First-principles data

crystal & space group & method & result & measured \\
\hline
Ca$_{11}$C$_{2}$N$_{10}$ & No. 136 & DFT (r2SCAN) & density 2.68 g/cm³; energy above competing phases 3 meV/atom; cohesive energy 4.74 eV/atom & - \\
NbTi$_{4}$Ge$_{3}$ & No. 140 & DFT (r2SCAN) & density 6.47 g/cm³; energy above competing phases 40 meV/atom; cohesive energy 5.28 eV/atom; states at Fermi level 0.67 per eV per atom & - \\
Al$_{2}$Cu$_{3}$Sc & No. 164 & DFT (r2SCAN) & density 5.56 g/cm³; energy above competing phases 80 meV/atom; cohesive energy 4.14 eV/atom; states at Fermi level 0.38 per eV per atom & - \\
HgCu$_{2}$GeSeS$_{3}$ & No. 8 & r2SCAN+rVV10 & density 5.86 g/cm³; energy above competing phases 26 meV/atom; cohesive energy 3.47 eV/atom & - \\
BaGe$_{2}$O$_{5}$ & No. 64 & DFT (PBEsol) & density 6.18 g/cm³; energy above competing phases 16 meV/atom & - \\
SbTeI & No. 12 & r2SCAN+rVV10 & density 5.83 g/cm³; energy above competing phases -27 meV/atom; cohesive energy 2.51 eV/atom & SbTeI (orthorhombic): density 5.96 g/cm³ (X-ray density) \\
MgSbF5 & C2/c & DFT (r2SCAN) & density 4.02 g/cm³; energy above competing phases 70 meV/atom; cohesive energy 4.23 eV/atom & - \\
ScYSe$_{2}$ & No. 160 & r2SCAN+rVV10 & density 5.48 g/cm³; energy above competing phases 12 meV/atom; cohesive energy 5.42 eV/atom; states at Fermi level 0.25 per eV per atom & - \\
In$_{3}$Ir$_{2}$Ti$_{3}$ & No. 189 & DFT (r2SCAN) & density 10.25 g/cm³; energy above competing phases -27 meV/atom; cohesive energy 5.05 eV/atom; states at Fermi level 0.28 per eV per atom & - \\
CrSF & Pmmn & r2SCAN+rVV10 & density 3.72 g/cm³; energy above competing phases 134 meV/atom; cohesive energy 4.42 eV/atom & - \\
Ta$_{2}$CdN$_{3}$ & No. 193 & DFT (r2SCAN) & density 12.70 g/cm³; energy above competing phases 383 meV/atom; cohesive energy 5.92 eV/atom; states at Fermi level 0.02 per eV per atom & - \\
SrSmFeO4 & I4mm & hybrid DFT (HSE06) & density 6.54 g/cm³; energy above competing phases 52 meV/atom & - \\
IrAl3 & P63/mmc & DFT (LDA) & density 7.59 g/cm³; energy above competing phases 13 meV/atom; states at Fermi level 0.25 per eV per atom & - \\
PtZnGe & F-43m & DFT (r2SCAN) & density 10.68 g/cm³; energy above competing phases 31 meV/atom; cohesive energy 4.07 eV/atom; states at Fermi level 0.39 per eV per atom & - \\
CuNdSb$_{2}$ & No. 129 & DFT (r2SCAN) & density 7.78 g/cm³; energy above competing phases -8 meV/atom; states at Fermi level 0.32 per eV per atom & - \\
CrNa$_{2}$O$_{4}$ & No. 63 & DFT (r2SCAN) & density 2.84 g/cm³; energy above competing phases -134 meV/atom; cohesive energy 4.49 eV/atom & density 2.723 g/cm³ (orthorhombic, 298 K), cohesive energy 2950.1 kJ/mol (enthalpy of atomisation at 298 K) \\